Calculated properties

1. hydrolysis of the Si–O bond in the SiO₂ cluster model Si(OH)₃-OSi(OSiH₃)₃ by H2O in aqueous solution, associative pathway in pure water, 3 extra explicit H2O: ωB97M-V/C-PCM//B3LYP-D4 (remark: this method missed its lab check; the change with temperature is unreliable) log₁₀(k_TST/s⁻¹) per bond (pure H₂O, 80 °C) -1.4, log₁₀(k_TST/s⁻¹) per bond (pure H₂O, 160 °C) -0.7
2. Si vacancy near the Si₄O₅N₂/Si(001) interface, 0.6 Å inside Si, measured from interface 2, 2 O + 2 Si bonded: TASK (remark: one site in one model; a nearby site is lower; a lower state of another sort isn't counted; the defect moves or rebonds away from this site; includes a wider rearrangement of the stack; its rebonding leaves an atom further out short of a bond; the same calculation in HSE06 missed its lab check) U_eff (q = -1) -0.40 eV